Simulation summary

cleavage of Si–P in Si(OH)3–PH2 by OH⁻ (aq.), phosphorus-doped Si cluster model, 3 further explicit waters, etchant at 1 mol/L, associative path | ωB97M-V/C-PCM//B3LYP-D4 (remark: this method missed its lab check; in ωB97M-V/SMD it lies below a neighboring minimum, so is no barrier from that side) | Gibbs free energy of TS2 (Si–P bond cleavage) relative to the separated reactants at 25 °C -1.8 kJ mol⁻¹
AlAs (F-43m), recoiling Al atom, bonded to 4 As, 144-atom cell at 0 K, kicked about 3° off [110], 38° from pointing at a bonded neighbour, on a line that passes 0.2 Å from the Al atom 4.0 Å ahead, one trajectory after a recoil of 11.9 eV | RPBE on r2SCAN geometries (remark: not checked against measurements) | stored energy of the relaxed damage 4.70 eV
dissociation of adsorbed HCOOH into adsorbed HCO and adsorbed OH on Mo(110) bearing 2.3 acetylacetonate ligands per nm², 1.75 nm² cell, acac: acetylacetonate | harmonic transition-state theory on RPBE//rev-vdW-DF2 (remark: the layer has a lower arrangement that the search missed; the reactant is unbound in this method, so this means little) | 200 °C forward rate constant, log10(k/s⁻¹) 6.2 | 300 °C forward rate constant, log10(k/s⁻¹) 7.4 | 400 °C forward rate constant, log10(k/s⁻¹) 8.2
corundum (Al2O3), carbon–germanium complex (C(O)–Ge(Al)), charge +1, spin 1, about C1 symmetry, nucleus: Al with 5 O at 1.79 to 1.99 Å and 1 C at 2.19 Å, 2.19 Å from the atom with the most spin | r2SCAN on HSE06 geometries (remark: the sign means little, as η is near 1) | e²qQ/h of ²⁷Al 3.89 MHz
AlAs8Ga7 (F-43m), substitutional iridium impurity at the aluminum site, an ordered alloy, with the pure elements as reservoirs | rev-vdW-DF2 with HSE06 band edges (remark: a lower state may be missing; not checked against measurements) | formation energy (EF = Eg/2) 2.60 eV | thermodynamically stable charge state at EF = E_VBM + Eg/2 0.00 e
amorphous InGaZnO4 with 6.9 OH per nm², band of the bend of OH bonded to two Zn (the higher in wavenumber of 2 such; one mode per cell) at the reacting site before the step O-H* + O-WF5* → (O)2WF4* + HF (earlier: WF6 binds at O-H and loses F as HF), 1.2 nm² cell | r2SCAN+rVV10 (remark: such values missed their lab check in r2SCAN+rVV10; one small patch, and a learned potential made the glass) | harmonic normal-mode frequency 893 cm^-1 | harmonic wavenumber after deuteration (H → D) 670 cm^-1
hydrogen diffusion toward the stepped Ir(211) surface from below, the most weakly bound atom of an adsorbed layer of 15.1 H atoms/nm² (11 per cell), with the others left on the surface, from its most stable site up to 2.15 Å deep to that on the surface, no tunneling | r2SCAN+rVV10 + harmonic transition-state theory on rescaled rev-vdW-DF2 geometries and vibrations (remark: not checked against measurements; a lower route may have been missed; almost no barrier, so only a formal rate) | rate constant at 200 °C expressed as log₁₀(k/s⁻¹) 12.7 | rate constant at 300 °C expressed as log₁₀(k/s⁻¹) 12.8 | rate constant at 400 °C expressed as log₁₀(k/s⁻¹) 12.9
monoclinic HfO2 (P21/c), Mg on Hf's site next to Nb on Hf's site, charge -2, spin 1/2, about C1 symmetry, nucleus: O with 1 Nb at 2.04 Å and 2 Hf at 2.04 to 2.14 Å, 2.04 Å from the atom with the most spin | r2SCAN on HSE06 geometries | ¹⁷O nuclear quadrupole coupling e²Qq/h -1.35 MHz | Voronoi atomic spin population ρ 0.029 electrons
one additional Ir atom in normal-density a-SiO2 (bond-switching model), charge +3, mean over cells' lowest sites | r2SCAN (remark: the glass is a bond-switching model) | QTAIM charge of Ir 1.48 e | net magnetic moment (spin) 1 Bohr magnetons
BH3 adsorbed on Ru(10-15) precovered with 1.8 acac per nm², 1.69 nm² cell, acac: acetylacetonate | RPBE//rev-vdW-DF2 (remark: the same calculation in rev-vdW-DF2 missed its lab check on clean surfaces; the clean surface's cell may differ in width) | shift in adsorption energy vs. the clean surface (positive if weaker) -0.07 eV
RP-phase Sr5Ti4O13 with 1 Hf_Ti per 2 f.u., stress-free, space group C2, the ideal Ruddlesden-Popper cell's axes a ≤ b, single domain at 0 K and fixed strain | r2SCAN+rVV10 with PBEsol's Born charges and ε∞ (remark: this method missed its lab check; functionals disagree on whether it's polar) | large-signal εr (E ∥ a, ±1 MV/cm) 139 | dielectric polarisation induced along a by a 1 MV cm⁻¹ field 12.26 μC/cm2 | volumetric energy density on charging to 1 MV cm⁻¹ along a 4.54 J/cm³
gas-phase dissociative electron attachment e⁻ + ScCl2(OtBu) → ScCl2⁻ + OtBu | CCSD(T)//ωB97X-D3(BJ) (remark: not checked against measurements; spin-contaminated) | thermochemical threshold Eth(0 K) 3.93 eV
amorphous In-Ga-Zn oxide (In:Ga:Zn = 5:1:3), 8 Ga atoms, defect-free, quenched sample 5 | r2SCAN (remark: such values missed their lab check; a learned potential made the glass) | overall mean magnitude of the ⁷¹Ga NMR quadrupolar coupling C_Q 11.2 MHz | mean absolute value of C_Q (eQV_zz/h) for ⁷¹Ga in the 7 GaO4 units 11.3 MHz
α-cristobalite SiO2(101) with a single-silanol density of 4.9 nm⁻², band of the antisymmetric Ru-C stretch of CH bonded to two C and Ru (one mode per cell) at the reacting site after the step O-H* + Ru(EtCp)(dmpd) → O-Ru(EtCp)* + Hdmpd (dmpd = 2,4-dimethylpentadienyl), 1.6 nm² cell | PBEsol (remark: the product may have lower forms) | mean bond length ⟨r⟩ of the stretching bonds 2.084 angstrom
NbSi2 (P6222), free-standing 0.82 nm diameter [10-10] nanowire, 30 atoms per repeat, as Nb10Si20, 300 K, current along the wire, by projection on atomic spheres | r2SCAN (remark: magnetic here, unlike the bulk, perhaps spuriously; its moments gain little, and may vanish with more k-points) | proportion of the total ballistic conductance G_bal on atoms with reduced coordination 88.0 %
amorphous ternary oxide containing gallium and zinc in a mole ratio of 5 to 1, Ga atom (bonded to 4 O; 2.98 Å from the defect) at interstitial H (charge -1; as H on metal; nearest metals Ga at 1.7 Å, Ga at 1.8 Å, Ga at 2.8 Å, Ga at 3.0 Å and Ga at 3.6 Å) | r2SCAN (remark: not checked against measurements; a learned potential made the glass; usually not the lowest form at this charge; includes a lasting rearrangement of the glass; without the cell's charged background, about 0.2 eV higher per unit of positive charge; with the core hole its sign may differ) | Ga 1s BE shift (initial state only) vs. mean Ga BE of the defect-free film -0.24 eV | initial-state chemical shift of the Ga 1s XPS binding energy from the same atom's defect-free value -0.06 eV
ruthenium interstitial in amorphous Y2O3, charge +1, Fermi level at mid-gap, mean over cells' lowest sites | r2SCAN+rVV10 on r2SCAN geometries (remark: not checked against measurements; a learned potential made the glass; the glass settled further in some cells) | solution energy with respect to elemental bulk Ru 2.62 eV | dissolution energy with respect to a free Ru atom -4.05 eV
abstraction BBr3(g) + GeH3(g) → BBr2(g) + GeH3Br(g) | CCSD(T)//ωB97X-D3(BJ) | ΔH of reaction at 298 K 63.8 kJ mol⁻¹
bare (10-10) face of AlN, surface N atom (bonded to 3 Al, and to Ti of the adsorbate; level with the adsorbate-free surface's top heavy atom) beside the adsorbed product of the step Ti(NMe2)4 → Ti(NMe2)3* + NMe2*, coverage 1.08 per nm² | PBEsol ΔSCF on r2SCAN+rVV10 geometries (remark: its lab check passed, but had no case like this; the product may have lower forms) | N 1s binding energy (referenced to the vacuum level of the adsorbate-free surface, calibrated to one measured line) 401.12 eV | N 1s CLS relative to the substrate component -0.24 eV
an extra Ni atom in amorphous SiO2 of low density, charge -1, Fermi level at mid-gap, mean over cells' lowest sites | r2SCAN+rVV10 on r2SCAN geometries (remark: not checked against measurements; the glass is a bond-switching model) | solution energy with respect to elemental bulk Ni 4.93 eV | dissolution energy with respect to a free Ni atom 0.09 eV
amorphous ternary oxide containing indium and gallium in a mole ratio of 1 to 5, O atom (bonded to 1 In and 2 Ga; 2.92 Å from the defect) at an O vacancy with one H 4.1 Å away (charge +1; as H on metal; the missing O was bonded to 3 Ga; the metals nearest to the vacant site are Ga at 2.2 Å, Ga at 2.6 Å, Ga at 2.9 Å, Ga at 3.1 Å and Ga at 3.1 Å) | LAK on r2SCAN geometries (remark: such values missed their lab check; a learned potential made the glass) | oxygen-17 quadrupolar coupling C_Q 5.28 MHz
amorphous ternary oxide containing indium and gallium in a mole ratio of 1 to 1, metal atom (of those within 4 Å) whose 1s level changes most at an O vacancy (charge +2) | r2SCAN (remark: such values missed their lab check, which had only other elements; a learned potential made the glass; some sites aren't minima in HSE06; some sites include a lasting rearrangement of the glass) | average magnitude of C_Q = e²qQ/h for ¹¹⁵In over 27 sites where the species is In 243 MHz | minimum magnitude of the ¹¹⁵In quadrupolar coupling constant C_Q over 27 In sites 99 MHz | unsigned quadrupolar coupling C_Q of the ¹¹⁵In nucleus, greatest value among 27 sites where the species is In 394 MHz | ¹¹⁵In C_Q magnitude std. dev. (1σ, 27 In sites) 70 MHz | average absolute ¹¹⁵In quadrupole coupling constant C_Q for the 4 sites where In is bonded to 4 O 287 MHz | average absolute ¹¹⁵In quadrupole coupling constant C_Q for the 16 sites where In is bonded to 5 O 231 MHz
C on O's site near the interface of amorphous Al2O3 on amorphous InGaZn4O7, 6.6 Å into the amorphous InGaZn4O7 from interface 1 | HISS (remark: one site in one model; the glass itself may hold the carrier; includes a wider rearrangement of the stack; the same calculation in HSE06 missed its lab check) | (+2/-2) charge transition level above the VBM of amorphous InGaZn4O7 3.18 eV
Al3Ni2 (P-3m1), fluorine at an interstitial site, having pushed one Ni off its site | r2SCAN (remark: not checked against measurements; a lower pair with a displaced host atom isn't counted) | formation energy relative to the most stable F site in the extreme Ni-rich limit, where a native defect has zero formation energy 0.00 eV | formation energy relative to the most stable F site in the extreme Al-rich limit, where a native defect has zero formation energy 0.71 eV | relative formation energy of F (most stable site = 0) at chemical potentials midway between the two limits 0.22 eV
second transition state in the aqueous cleavage of the Si-N bond of Si(OSiH3)2(NH2)-NHSiH3 (a cluster model of silicon oxynitride) by H2F3⁻, 3 further explicit waters, etchant at 1 mol/L, associative path; at this point: H transfer | ωB97M-V/SMD//B3LYP-D4 | Wiberg bond order between the central Si and the leaving N 0.64 | IAO net charge q(Si) of the central atom 1.86 e | intrinsic atomic orbital (IAO) charge of the departing nitrogen -1.09 e
indium interstitial in amorphous WSi2, relaxed from the largest voids, mean over sites | r2SCAN (remark: a learned potential made the glass) | atoms-in-molecules (AIM) charge on In in its relaxed site 0.41 e | QTAIM atomic volume of In at the equilibrium position 16.6 Å3 | local moment on the In atom at its resting site 0 Bohr magnetons | nearest-neighbour distance from In at its equilibrium position 2.56 angstrom
freestanding (001)-oriented monoclinic ZrO2 (P21/c) thin film with a thickness of 6 cation layers, 2×1 cell, bare, doped with 1 N for O and 1 F for O per 54 Å² cell, dopants in the outermost cation layer | r2SCAN+rVV10 (remark: not checked against measurements) | mean number of cations bound to N 4 | mean distance from N to its bonded neighbours 2.130 angstrom | average net Bader charge per N atom -1.68 e | mean number of cations bound to F 2 | mean distance from F to its bonded neighbours 2.160 angstrom | average net Bader charge per F atom -0.79 e
B2Ta (P6/mmm), vacancy-mediated gallium diffusion, on Ta's site, paired with a vacancy of Ta | PBEsol on r2SCAN geometries (remark: not checked against measurements) | binding energy of the solute–vacancy pair (positive values mean binding) 0.19 eV
bare Cu(111) surface, surface Cu atom (bonded to 9 Cu, and to Cl of the adsorbate; level with the adsorbate-free surface's top heavy atom; one of 3 alike) beside reacted WO2Cl2 (split into ClO2W (on Cu) and Cl (on Cu)), coverage 1.14 per nm² | RPBE ΔSCF on r2SCAN+rVV10 geometries (remark: its lab check passed, but had no case like this; other products may be lower) | EB(Cu 2p3/2) (EF = 0, calibrated to one experimental line) 932.60 eV | Cu 2p3/2 CLS relative to the substrate component -0.21 eV
amorphous ternary oxide containing gallium and zinc in a mole ratio of 1 to 5, Zn atom (bonded to 4 O; 2.28 Å from the defect) at an O vacancy holding one H (charge +1; as H on metal; the missing O was bonded to 5 Zn; nearest metals Zn at 1.9 Å, Zn at 2.3 Å, Zn at 2.3 Å, Zn at 2.4 Å and Zn at 2.7 Å) | r2SCAN (remark: such values missed their lab check; a learned potential made the glass) | C_Q(⁶⁷Zn) 14.4 MHz | quadrupolar asymmetry 0.77
H-Ge(100) surface (2×1, 1 H on each dimer atom), etch step (*Ge)Ge(OH)3 + HF(g) → *GeH + GeF(OH)3(g) (HF breaking the last Ge-Ge back bond; once the site has reacted with 2 H2O), 1.28 nm² cell | r2SCAN+rVV10 (remark: not checked against measurements; may include the relief of strain in an etched pit) | overall reaction energy (isolated reactants to isolated products) 0.01 eV | energy of reaction from infinitely separated reactants to surface-bound products prior to desorption -0.47 eV | E_des of the gaseous product 0.47 eV
diamond(100)-(2×1), with one H on each dimer atom, etch step F2(g) → 2 F (near the surface, with no covalent bond to it), with none of the surface's bonds parted, where those two aren't free atoms, but lie 2.0 Å apart as the molecule's anion (the first reaction of F2 near the C-C back bond of (*C)2(*CH)CH), 1.01 nm² cell | RPBE//r2SCAN+rVV10 (remark: not checked against measurements; the gas has taken charge in one state, which semilocal DFT tends to put too low) | reaction energy ΔEr from the isolated reactants to the product -0.27 eV